Calculated properties

a-InGaZnO$_{4}$ at a low density of 5.24 g/cm³, Zn atom (bonded to 4 O; 3.49 Å from the defect) at an O vacancy with one H 2.3 Å away (charge +1; as H on metal; the missing O was bonded to 1 In, 1 Ga and 1 Zn; the metals nearest to the vacant site are In at 2.1 Å, Zn at 2.4 Å, Ga at 3.3 Å, In at 3.5 Å and Zn at 3.7 Å) by DFT (r2SCAN) (remark: not checked against measurements; a learned potential made the glass; includes a lasting rearrangement of the glass; without the cell's charged background, about 0.2 eV higher per unit of positive charge; with the core hole its sign may differ) → initial-state Zn 1s core-level shift (CLS) from the mean Zn binding energy in the defect-free film -0.05 eV, initial-state ΔBE(Zn 1s) vs. the same atom without the defect -0.06 eV
amorphous GaZnO_x (Ga/Zn = 2/1), Zn atom (bonded to 4 O; 2.99 Å from the defect) at interstitial H (charge +1; as a hydroxyl; nearest metals Ga at 2.3 Å, Zn at 2.4 Å, Ga at 2.5 Å, Ga at 2.5 Å and Zn at 2.6 Å) by DFT (r2SCAN) (remark: not checked against measurements; a learned potential made the glass; without the cell's charged background, about 0.2 eV higher per unit of positive charge; with the core hole its sign may differ) → initial-state Zn 1s core-level shift (CLS) from the mean Zn binding energy in the defect-free film 0.07 eV, initial-state ΔBE(Zn 1s) vs. the same atom without the defect 0.25 eV
amorphous In-Zn oxide (In:Zn = 1:5), Zn atom (with a share of the trapped electrons; neighbours O at 1.87 and 2.00 Å; nearest metal Zn at 2.35 Å; 1.99 Å from the defect) at an O vacancy holding one H (charge -1; as H on metal; the missing O was bonded to 1 In and 3 Zn; nearest metals Zn at 1.9 Å, Zn at 2.0 Å, Zn at 2.1 Å, In at 2.6 Å and Zn at 3.1 Å) by DFT (r2SCAN) (remark: not checked against measurements; a learned potential made the glass; metals trap two of the electrons, and in HSE06 such forms are almost never as stable as charge +1; without the cell's charged background, about 0.2 eV higher per unit of positive charge; with the core hole its sign may differ) → initial-state Zn 1s core-level shift (CLS) from the mean Zn binding energy in the defect-free film 1.28 eV, initial-state ΔBE(Zn 1s) vs. the same atom without the defect 1.13 eV
amorphous In-Ga-Zn oxide (In:Ga:Zn = 1:2:1), Zn atom (bonded to 4 O; 2.25 Å from the defect) at an O vacancy with one H 3.9 Å away (charge -1; as H on metal; the missing O was bonded to 1 In and 2 Ga; the metals nearest to the vacant site are In at 1.4 Å, Ga at 1.7 Å, Zn at 2.2 Å, Ga at 2.8 Å and Zn at 3.6 Å) by DFT (r2SCAN) (remark: not checked against measurements; a learned potential made the glass; metals trap two of the electrons, and in HSE06 such forms are almost never as stable as charge +1; without the cell's charged background, about 0.2 eV higher per unit of positive charge; with the core hole its sign may differ) → initial-state Zn 1s core-level shift (CLS) from the mean Zn binding energy in the defect-free film 0.17 eV, initial-state ΔBE(Zn 1s) vs. the same atom without the defect -0.05 eV
amorphous GaZnO_x (Ga/Zn = 1/1), Zn atom (bonded to 4 O; 3.34 Å from the defect) at an O vacancy holding one H (charge +1; as H on metal; the missing O was bonded to 2 Ga and 1 Zn; nearest metals Zn at 1.9 Å, Ga at 2.0 Å, Ga at 3.1 Å, Zn at 3.3 Å and Zn at 3.5 Å) by DFT (r2SCAN) (remark: not checked against measurements; a learned potential made the glass; without the cell's charged background, about 0.2 eV higher per unit of positive charge; with the core hole its sign may differ) → initial-state Zn 1s core-level shift (CLS) from the mean Zn binding energy in the defect-free film -0.18 eV, initial-state ΔBE(Zn 1s) vs. the same atom without the defect 0.20 eV
amorphous InGaZnO_x (In/Ga/Zn molar ratio 2/1/3), Zn atom (bonded to 4 O; 3.72 Å from the defect) at an O vacancy holding two H (charge +2; as one H on metal and a hydroxyl; the missing O was bonded to 3 In and 1 Zn; nearest metals In at 2.0 Å, Zn at 2.3 Å, In at 2.4 Å, In at 2.8 Å and Zn at 2.8 Å) by DFT (r2SCAN) (remark: not checked against measurements; a learned potential made the glass; without the cell's charged background, about 0.2 eV higher per unit of positive charge; with the core hole its sign may differ) → initial-state Zn 1s core-level shift (CLS) from the mean Zn binding energy in the defect-free film 0.55 eV, initial-state ΔBE(Zn 1s) vs. the same atom without the defect -0.05 eV
amorphous InZnO_x (In/Zn = 1/2), Zn atom (bonded to 5 O; to 4 O without the defect; 4.00 Å from the defect) at interstitial H (charge -1; as a hydroxyl; nearest metals Zn at 2.3 Å, Zn at 2.5 Å, In at 2.6 Å, In at 2.6 Å and In at 2.8 Å) by DFT (r2SCAN) (remark: not checked against measurements; a learned potential made the glass; it may ionize in a larger cell; metals trap two of the electrons, and in HSE06 such forms are almost never as stable as charge +1; includes a lasting rearrangement of the glass; without the cell's charged background, about 0.2 eV higher per unit of positive charge; with the core hole its sign may differ) → initial-state Zn 1s core-level shift (CLS) from the mean Zn binding energy in the defect-free film -0.51 eV, initial-state ΔBE(Zn 1s) vs. the same atom without the defect -0.42 eV
amorphous InZnO_x (In/Zn = 1/3), Zn atom (bonded to 4 O; 3.89 Å from the defect) at interstitial H (charge -1; as a hydroxyl; nearest metals Zn at 2.4 Å, Zn at 2.4 Å, Zn at 2.7 Å, Zn at 2.8 Å and Zn at 2.9 Å) by DFT (r2SCAN) (remark: not checked against measurements; a learned potential made the glass; it may ionize in a larger cell; metals trap two of the electrons, and in HSE06 such forms are almost never as stable as charge +1; includes a lasting rearrangement of the glass; without the cell's charged background, about 0.2 eV higher per unit of positive charge; with the core hole its sign may differ) → initial-state Zn 1s core-level shift (CLS) from the mean Zn binding energy in the defect-free film -0.31 eV, initial-state ΔBE(Zn 1s) vs. the same atom without the defect 0.00 eV
amorphous In-Ga-Zn oxide (In:Ga:Zn = 1:1:2), Zn atom (bonded to 5 O; 3.77 Å from the defect) at interstitial H (charge -1; as H on metal; nearest metals Ga at 1.7 Å, Zn at 1.8 Å, Zn at 2.3 Å, Ga at 2.4 Å and Ga at 3.5 Å) by DFT (r2SCAN) (remark: not checked against measurements; a learned potential made the glass; usually not the lowest form at this charge; without the cell's charged background, about 0.2 eV higher per unit of positive charge; with the core hole its sign may differ) → initial-state Zn 1s core-level shift (CLS) from the mean Zn binding energy in the defect-free film 0.07 eV, initial-state ΔBE(Zn 1s) vs. the same atom without the defect -0.07 eV
amorphous GaZnO_x (Ga/Zn = 5/1), Zn atom (neighbours O at 1.86, 1.87, 2.11 and 2.42 Å; nearest metal Ga at 2.81 Å; 2.44 Å from the defect) at an O vacancy (charge +2; the missing O was bonded to 2 Ga and 1 Zn; nearest metals Ga at 1.8 Å, Zn at 2.4 Å, Ga at 2.5 Å, Ga at 3.2 Å and Ga at 3.5 Å) by DFT (r2SCAN) (remark: not checked against measurements; a learned potential made the glass; without the cell's charged background, about 0.2 eV higher per unit of positive charge; with the core hole its sign may differ) → initial-state Zn 1s core-level shift (CLS) from the mean Zn binding energy in the defect-free film 1.06 eV, initial-state ΔBE(Zn 1s) vs. the same atom without the defect 1.05 eV
amorphous InZnO_x (In/Zn = 5/1), Zn atom (bonded to 4 O; 3.11 Å from the defect) at an O vacancy holding one H (charge +1; as H on metal; the missing O was bonded to 3 In; nearest metals In at 2.0 Å, In at 2.0 Å, In at 2.2 Å, Zn at 3.3 Å and In at 3.6 Å) by DFT (r2SCAN) (remark: not checked against measurements; a learned potential made the glass; without the cell's charged background, about 0.2 eV higher per unit of positive charge; with the core hole its sign may differ) → initial-state Zn 1s core-level shift (CLS) from the mean Zn binding energy in the defect-free film 0.15 eV, initial-state ΔBE(Zn 1s) vs. the same atom without the defect 0.13 eV
amorphous GaZnO_x (Ga/Zn = 1/5), Zn atom (bonded to 4 O; 3.75 Å from the defect) at an O vacancy holding one H (charge -1; as H on metal; the missing O was bonded to 4 Zn; nearest metals Zn at 1.6 Å, Zn at 1.7 Å, Zn at 1.7 Å, Zn at 2.2 Å and Zn at 3.5 Å) by DFT (r2SCAN) (remark: not checked against measurements; a learned potential made the glass; metals trap two of the electrons, and in HSE06 such forms are almost never as stable as charge +1; without the cell's charged background, about 0.2 eV higher per unit of positive charge; with the core hole its sign may differ) → initial-state Zn 1s core-level shift (CLS) from the mean Zn binding energy in the defect-free film 0.07 eV, initial-state ΔBE(Zn 1s) vs. the same atom without the defect -0.03 eV
amorphous In-Ga-Zn oxide (In:Ga:Zn = 1:3:6), Zn atom (bonded to 4 O; 4.00 Å from the defect) at an O vacancy (charge 0; the missing O was bonded to 1 In, 1 Ga and 2 Zn; nearest metals In at 1.6 Å, Ga at 1.9 Å, Zn at 2.1 Å, Zn at 2.1 Å and Zn at 3.5 Å) by DFT (r2SCAN) (remark: not checked against measurements; a learned potential made the glass; with the core hole its sign may differ) → initial-state Zn 1s core-level shift (CLS) from the mean Zn binding energy in the defect-free film -0.19 eV, initial-state ΔBE(Zn 1s) vs. the same atom without the defect 0.10 eV
amorphous InGaZnO_x (In/Ga/Zn molar ratio 1/4/1), Zn atom (with a share of the trapped electrons; neighbours O at 2.00, 2.00, 2.23 and 2.39 Å; nearest metal Ga at 2.33 Å; 2.39 Å from the defect) at interstitial H (charge -1; as a hydroxyl; nearest metals Zn at 2.4 Å, Ga at 2.5 Å, Zn at 2.6 Å, Ga at 2.6 Å and In at 3.1 Å) by DFT (r2SCAN) (remark: not checked against measurements; a learned potential made the glass; metals trap two of the electrons, and in HSE06 such forms are almost never as stable as charge +1; includes a lasting rearrangement of the glass; without the cell's charged background, about 0.2 eV higher per unit of positive charge; with the core hole its sign may differ) → initial-state Zn 1s core-level shift (CLS) from the mean Zn binding energy in the defect-free film 0.53 eV, initial-state ΔBE(Zn 1s) vs. the same atom without the defect 0.37 eV
amorphous InGaZnO_x (In/Ga/Zn molar ratio 2/1/2), Zn atom (neighbours O at 1.90, 1.96, 2.03 and 2.08 Å; nearest metal Zn at 2.68 Å; 3.79 Å from the defect) at interstitial H (charge +1; as a hydroxyl; nearest metals Zn at 2.4 Å, Zn at 2.5 Å, Zn at 2.5 Å, In at 2.6 Å and In at 3.0 Å) by DFT (r2SCAN) (remark: not checked against measurements; a learned potential made the glass; includes a lasting rearrangement of the glass; without the cell's charged background, about 0.2 eV higher per unit of positive charge; with the core hole its sign may differ) → initial-state Zn 1s core-level shift (CLS) from the mean Zn binding energy in the defect-free film 0.08 eV, initial-state ΔBE(Zn 1s) vs. the same atom without the defect 0.40 eV
amorphous GaZnO_x (Ga/Zn = 1/2), Zn atom (bonded to 5 O; to 4 O without the defect; 3.55 Å from the defect) at an O vacancy (charge +2; the missing O was bonded to 2 Ga and 2 Zn; nearest metals Zn at 2.1 Å, Ga at 2.2 Å, Ga at 2.5 Å, Zn at 2.6 Å and Zn at 3.1 Å) by DFT (r2SCAN) (remark: not checked against measurements; a learned potential made the glass; includes a lasting rearrangement of the glass; without the cell's charged background, about 0.2 eV higher per unit of positive charge; with the core hole its sign may differ) → initial-state Zn 1s core-level shift (CLS) from the mean Zn binding energy in the defect-free film -0.22 eV, initial-state ΔBE(Zn 1s) vs. the same atom without the defect 0.00 eV
amorphous InGaZnO_x (In/Ga/Zn molar ratio 2/3/1), Zn atom (bonded to 4 O; 3.46 Å from the defect) at an O vacancy (charge 0; the missing O was bonded to 1 In and 2 Ga; nearest metals In at 1.3 Å, Ga at 1.8 Å, Ga at 2.4 Å, In at 3.3 Å and Zn at 3.5 Å) by DFT (r2SCAN) (remark: not checked against measurements; a learned potential made the glass; with the core hole its sign may differ) → initial-state Zn 1s core-level shift (CLS) from the mean Zn binding energy in the defect-free film 0.24 eV, initial-state ΔBE(Zn 1s) vs. the same atom without the defect 0.01 eV
amorphous InGaZnO_x (In/Ga/Zn molar ratio 5/1/6), Zn atom (bonded to 4 O; 3.09 Å from the defect) at an O vacancy with one H 2.7 Å away (charge -1; as H on metal; the missing O was bonded to 1 In and 3 Zn; the metals nearest to the vacant site are Zn at 1.6 Å, Zn at 1.8 Å, In at 2.0 Å, Zn at 2.2 Å and Zn at 3.1 Å) by DFT (r2SCAN) (remark: not checked against measurements; a learned potential made the glass; it may ionize in a larger cell; metals trap two of the electrons, and in HSE06 such forms are almost never as stable as charge +1; without the cell's charged background, about 0.2 eV higher per unit of positive charge; with the core hole its sign may differ) → initial-state Zn 1s core-level shift (CLS) from the mean Zn binding energy in the defect-free film -0.20 eV, initial-state ΔBE(Zn 1s) vs. the same atom without the defect -0.09 eV
amorphous InGaZnO_x (In/Ga/Zn molar ratio 1/1/4), Zn atom (bonded to 4 O and 1 H; to 4 O without the defect; 2.04 Å from the defect) at an O vacancy with one H 4.2 Å away (charge -1; as H on metal; the missing O was bonded to 1 In and 3 Zn; the metals nearest to the vacant site are Ga at 1.5 Å, In at 1.8 Å, Zn at 2.5 Å, Zn at 2.6 Å and Zn at 3.3 Å) by DFT (r2SCAN) (remark: not checked against measurements; a learned potential made the glass; metals trap two of the electrons, and in HSE06 such forms are almost never as stable as charge +1; without the cell's charged background, about 0.2 eV higher per unit of positive charge; with the core hole its sign may differ) → initial-state Zn 1s core-level shift (CLS) from the mean Zn binding energy in the defect-free film -0.17 eV, initial-state ΔBE(Zn 1s) vs. the same atom without the defect 0.35 eV